Computed values

When the aqueous cleavage of the Si-O bond of Si(CH=CH2)(OH)2-OSiH3 (a cluster model of a low-k film or a silane's monolayer) by HF (3 added explicit waters, c(etchant) = 1 mol/L, along the associative path) is calculated with ωB97M-V/SMD//B3LYP-D4 (remark: this method missed its lab check), the ΔG‡ component at 25 °C from the electronic energy in vacuum is 26.7 kJ mol⁻¹, the contribution of implicit solvation to the free energy of activation at 25 °C is -33.2 kJ mol⁻¹, the ΔZPVE term in ΔG‡ (25 °C) is 5.4 kJ mol⁻¹, the thermal enthalpy contribution to the Gibbs free energy of activation at 25 °C is -3.0 kJ mol⁻¹ and the −TΔS‡ at 25 °C is 57.5 kJ mol⁻¹.

When the attack of HCl(aq) that breaks the Si–N bond of SiF3-N(SiH3)2 (a cluster representing silicon nitride) (reactants plus 3 explicit H2O, preformed etchant complex conc. 1 M, associative mechanism) is calculated with ωB97M-V/SMD//B3LYP-D4 (remark: this method missed its lab check; ωB97M-V's Si-N barriers are far below those from measured etch rates), the ΔG‡ component at 25 °C from the electronic energy in vacuum is 26.1 kJ mol⁻¹, the contribution of implicit solvation to the free energy of activation at 25 °C is -24.8 kJ mol⁻¹, the ΔZPVE term in ΔG‡ (25 °C) is -3.2 kJ mol⁻¹, the thermal enthalpy contribution to the Gibbs free energy of activation at 25 °C is -0.6 kJ mol⁻¹ and the −TΔS‡ at 25 °C is 56.4 kJ mol⁻¹.

When the aqueous cleavage of the Ge-Ge bond of GeH2(GeH3)-GeH3 (a cluster model of germanium) by HO2⁻ (keeping its O-O bond) (3 further explicit waters, etchant at 1 mol/L, direct path with no adduct) is calculated with ωB97M-V/SMD//B3LYP-D4 (remark: this method missed its lab check; ωB97M-V's barriers for Ge and SiGe are far above those from measured etch rates), the ΔG‡ component at 25 °C from the electronic energy in vacuum is 3.9 kJ mol⁻¹, the contribution of implicit solvation to the free energy of activation at 25 °C is 62.4 kJ mol⁻¹, the ΔZPVE term in ΔG‡ (25 °C) is -10.0 kJ mol⁻¹, the thermal enthalpy contribution to the Gibbs free energy of activation at 25 °C is 1.8 kJ mol⁻¹ and the −TΔS‡ at 25 °C is 47.5 kJ mol⁻¹.

We ran ωB97M-V/SMD//B3LYP-D4 on NH2O⁻-induced Si–O bond scission in Si(OSiH3)2(CH3)–OSiH3 (low-k OSG cluster model) in aqueous solution (3 added explicit waters, c(etchant) = 1 mol/L, along the associative path) (remark: this method missed its lab check) and found that its ΔG‡ component at 25 °C from the electronic energy in vacuum is -72.2 kJ mol⁻¹, its contribution of implicit solvation to the free energy of activation at 25 °C is 44.8 kJ mol⁻¹, its ΔZPVE term in ΔG‡ (25 °C) is 11.4 kJ mol⁻¹, its thermal enthalpy contribution to the Gibbs free energy of activation at 25 °C is -0.9 kJ mol⁻¹ and its −TΔS‡ at 25 °C is 59.7 kJ mol⁻¹.

When the aqueous cleavage of the Ge-H bond of GeH(GeH3)2-H (a cluster model of germanium) by OH⁻ with N(CH3)4⁺ (3 further explicit waters, etchant at 1 mol/L, its parts already together, direct path with no adduct) is calculated with ωB97M-V/SMD//B3LYP-D4 (remark: this method missed its lab check; rough, as its top isn't a saddle; ωB97M-V's barriers for Ge and SiGe are far above those from measured etch rates), the ΔG‡ component at 25 °C from the electronic energy in vacuum is 129.1 kJ mol⁻¹, the contribution of implicit solvation to the free energy of activation at 25 °C is -64.7 kJ mol⁻¹, the ΔZPVE term in ΔG‡ (25 °C) is -4.8 kJ mol⁻¹, the thermal enthalpy contribution to the Gibbs free energy of activation at 25 °C is 4.2 kJ mol⁻¹ and the −TΔS‡ at 25 °C is 45.7 kJ mol⁻¹.

When Hf–O bond cleavage by F⁻ in the hafnium silicate cluster model HfF3-OSi(OH)3 in aqueous solution (3 added explicit waters, c(etchant) = 1 mol/L, via initial addition of the new group to the metal) is calculated with ωB97M-V/SMD//B3LYP-D4 (remark: this method missed its lab check; rough, as its top isn't a saddle; the metal has fewer neighbors than in many solids, so may react far more easily than its film; the metal may hold too few waters; ωB97M-V's barriers on metals are below measured ones; forms with a further bridge, which can be much lower, were left out), the ΔG‡ component at 25 °C from the electronic energy in vacuum is 12.0 kJ mol⁻¹, the contribution of implicit solvation to the free energy of activation at 25 °C is 56.7 kJ mol⁻¹, the ΔZPVE term in ΔG‡ (25 °C) is -6.1 kJ mol⁻¹, the thermal enthalpy contribution to the Gibbs free energy of activation at 25 °C is -0.4 kJ mol⁻¹ and the −TΔS‡ at 25 °C is -2.0 kJ mol⁻¹.

We ran ωB97M-V/SMD//B3LYP-D4 on Ge–Ge bond scission in the Ge model cluster Ge(GeH3)3–GeH3 by F⁻(aq) (direct mechanism with no adduct intermediate, 3 additional explicit waters, etchant concentration 1 mol/L) (remark: this method missed its lab check; ωB97M-V's barriers for Ge and SiGe are far above those from measured etch rates) and found that its ΔG‡ component at 25 °C from the electronic energy in vacuum is 39.9 kJ mol⁻¹, its contribution of implicit solvation to the free energy of activation at 25 °C is 82.2 kJ mol⁻¹, its ΔZPVE term in ΔG‡ (25 °C) is -9.7 kJ mol⁻¹, its thermal enthalpy contribution to the Gibbs free energy of activation at 25 °C is -0.2 kJ mol⁻¹ and its −TΔS‡ at 25 °C is 57.6 kJ mol⁻¹.

When the splitting of Si(OH)3-OH at its Si-O bond by H3PO4 with water as the solvent (3 added explicit waters, c(etchant) = 1 mol/L, along the associative path) is calculated with ωB97M-V/SMD//B3LYP-D4 (remark: this method missed its lab check), the ΔG‡ component at 25 °C from the electronic energy in vacuum is -67.9 kJ mol⁻¹, the contribution of implicit solvation to the free energy of activation at 25 °C is 61.2 kJ mol⁻¹, the ΔZPVE term in ΔG‡ (25 °C) is 10.5 kJ mol⁻¹, the thermal enthalpy contribution to the Gibbs free energy of activation at 25 °C is -5.6 kJ mol⁻¹ and the −TΔS‡ at 25 °C is 64.2 kJ mol⁻¹.

We ran ωB97M-V/SMD//B3LYP-D4 on the aqueous cleavage of the Si-O bond of Si(OSi(OH)3)F2-OSi(OH)3 (a cluster model of SiO2) by F⁻ (3 added explicit waters, c(etchant) = 1 mol/L, along the associative path) (remark: this method missed its lab check) and found that its ΔG‡ component at 25 °C from the electronic energy in vacuum is 124.1 kJ mol⁻¹, its contribution of implicit solvation to the free energy of activation at 25 °C is -70.1 kJ mol⁻¹, its ΔZPVE term in ΔG‡ (25 °C) is -10.5 kJ mol⁻¹, its thermal enthalpy contribution to the Gibbs free energy of activation at 25 °C is -4.0 kJ mol⁻¹ and its −TΔS‡ at 25 °C is 8.7 kJ mol⁻¹.

When aqueous-phase Si-O bond scission by H3PO4 in the SiGe oxide model cluster Si(OH)3-OGe(OH)3 (3 added explicit waters, c(etchant) = 1 mol/L, along the associative path) is calculated with ωB97M-V/SMD//B3LYP-D4 (remark: this method missed its lab check), the ΔG‡ component at 25 °C from the electronic energy in vacuum is -122.0 kJ mol⁻¹, the contribution of implicit solvation to the free energy of activation at 25 °C is 98.4 kJ mol⁻¹, the ΔZPVE term in ΔG‡ (25 °C) is 16.3 kJ mol⁻¹, the thermal enthalpy contribution to the Gibbs free energy of activation at 25 °C is -8.5 kJ mol⁻¹ and the −TΔS‡ at 25 °C is 77.4 kJ mol⁻¹.

We ran ωB97M-V/SMD//B3LYP-D4 on the aqueous cleavage of the Si-H bond of SiH(SiH3)2-H (a cluster model of silicon) by HF2⁻ with NH4⁺ (reactants plus 3 explicit H2O, preformed etchant complex conc. 1 M, associative mechanism) (remark: this method missed its lab check) and found that its ΔG‡ component at 25 °C from the electronic energy in vacuum is 85.8 kJ mol⁻¹, its contribution of implicit solvation to the free energy of activation at 25 °C is -54.4 kJ mol⁻¹, its ΔZPVE term in ΔG‡ (25 °C) is 1.7 kJ mol⁻¹, its thermal enthalpy contribution to the Gibbs free energy of activation at 25 °C is 0.7 kJ mol⁻¹ and its −TΔS‡ at 25 °C is 49.5 kJ mol⁻¹.

We ran ωB97M-V/SMD//B3LYP-D4 on the aqueous cleavage of the Si-O bond of Si(OH)3-OSiH3 (a cluster model of SiO2) by water (6 further explicit waters, in pure water, associative path) (remark: this method missed its lab check) and found that its ΔG‡ component at 25 °C from the electronic energy in vacuum is -23.9 kJ mol⁻¹, its contribution of implicit solvation to the free energy of activation at 25 °C is 22.2 kJ mol⁻¹, its ΔZPVE term in ΔG‡ (25 °C) is 20.4 kJ mol⁻¹, its thermal enthalpy contribution to the Gibbs free energy of activation at 25 °C is -8.8 kJ mol⁻¹ and its −TΔS‡ at 25 °C is 68.1 kJ mol⁻¹.

We ran ωB97M-V/SMD//B3LYP-D4 on the aqueous cleavage of the Si-Si bond of Si(SiH3)2(OH)-SiH3 (a cluster model of silicon) by F⁻ (1 further explicit water, etchant at 1 mol/L, associative path) (remark: this method missed its lab check; B3LYP-D4 and ωB97M-V disagree, so the saddle may be misplaced; with so few waters the separated reactants lie too high, so the etchant seems too reactive) and found that its ΔG‡ component at 25 °C from the electronic energy in vacuum is -18.2 kJ mol⁻¹, its contribution of implicit solvation to the free energy of activation at 25 °C is 42.7 kJ mol⁻¹, its ΔZPVE term in ΔG‡ (25 °C) is -0.1 kJ mol⁻¹, its thermal enthalpy contribution to the Gibbs free energy of activation at 25 °C is -2.7 kJ mol⁻¹ and its −TΔS‡ at 25 °C is 8.7 kJ mol⁻¹.

When Ga–N bond scission in Ga(OH)2(H2O)-NH2, a molecular model of GaN, via acidic hydrolysis with H3O⁺ in water (hydrolytic pathway, 1 M etchant, 3 added explicit waters) is calculated with ωB97M-V/SMD//B3LYP-D4 (remark: this method missed its lab check; the metal has fewer neighbors than in many solids, so may react far more easily than its film; the metal may hold too few waters; ωB97M-V's barriers on metals are below measured ones), the ΔG‡ component at 25 °C from the electronic energy in vacuum is 42.7 kJ mol⁻¹, the contribution of implicit solvation to the free energy of activation at 25 °C is 7.5 kJ mol⁻¹, the ΔZPVE term in ΔG‡ (25 °C) is -7.1 kJ mol⁻¹, the thermal enthalpy contribution to the Gibbs free energy of activation at 25 °C is 0.4 kJ mol⁻¹ and the −TΔS‡ at 25 °C is -1.9 kJ mol⁻¹.

When Si–Ge bond cleavage in SiH2(GeH3)-GeH3 (a cluster model of SiGe) by NH2O⁻ in aqueous solution (3 added explicit waters, c(etchant) = 1 mol/L, along the associative path) is calculated with ωB97M-V/SMD//B3LYP-D4 (remark: this method missed its lab check; ωB97M-V's barriers for Ge and SiGe are far above those from measured etch rates), the ΔG‡ component at 25 °C from the electronic energy in vacuum is -65.8 kJ mol⁻¹, the contribution of implicit solvation to the free energy of activation at 25 °C is 66.5 kJ mol⁻¹, the ΔZPVE term in ΔG‡ (25 °C) is 3.5 kJ mol⁻¹, the thermal enthalpy contribution to the Gibbs free energy of activation at 25 °C is 3.4 kJ mol⁻¹ and the −TΔS‡ at 25 °C is 46.1 kJ mol⁻¹.

We ran ωB97M-V/SMD//B3LYP-D4 on Si–O bond cleavage in Si(OSiH3)3-OH (SiO2 cluster model) by HF with HCl in aqueous solution (reactants plus 3 explicit H2O, preformed etchant complex conc. 1 M, associative mechanism) (remark: this method missed its lab check) and found that its ΔG‡ component at 25 °C from the electronic energy in vacuum is -57.4 kJ mol⁻¹, its contribution of implicit solvation to the free energy of activation at 25 °C is 37.0 kJ mol⁻¹, its ΔZPVE term in ΔG‡ (25 °C) is 19.2 kJ mol⁻¹, its thermal enthalpy contribution to the Gibbs free energy of activation at 25 °C is -4.4 kJ mol⁻¹ and its −TΔS‡ at 25 °C is 69.0 kJ mol⁻¹.